hybrid DFT (HSE06) predicts that a C dangling bond (backed by three Si) with added OH near the interface of Al2O3 on 4H-SiC(0001) (1.0 Å into the 4H-SiC from interface 2, the C face, (000-1), of 4H-SiC against Al2O3) (remark: one site in one model; the site was built around H, so may be tight; a lower structure may be missing; its depth differs with its charge; not checked against measurements) has a binding energy (positive if bound) relative to a free OH radical (charge 0 before and after) of 3.51 eV and a binding energy (positive if bound) relative to a free OH radical (Fermi level at the VBM of 4H-SiC) of 3.51 eV.
HISS predicts that a Ge dangling bond (backed by three O) with added OH near the interface of GeO2 on Ge(001) (3.6 Å into the amorphous GeO2 from interface 2) (remark: one site in one model; the site was built around H, so may be tight; a lower structure may be missing; not checked against measurements) has a binding energy (positive if bound) relative to a free OH radical (Fermi level at the VBM of Ge) of 4.34 eV and a binding energy (positive if bound) relative to a free OH radical (Fermi level at the CBM of Ge) of 4.43 eV.